Calculated properties

Compound & Symmetry & Case & Method & Remark & Result \\
\hline
TaW$_{3}$ & #65 & - & EAM (force field) & without LO-TO splitting & highest Γ-point phonon frequency 222 1/cm \\
Hf$_{3}$S$_{5}$Te & #146 & nanosheet, 2-layer stack & HSE06@PBE & - & calculated minimum direct energy gap 2.127 eV \\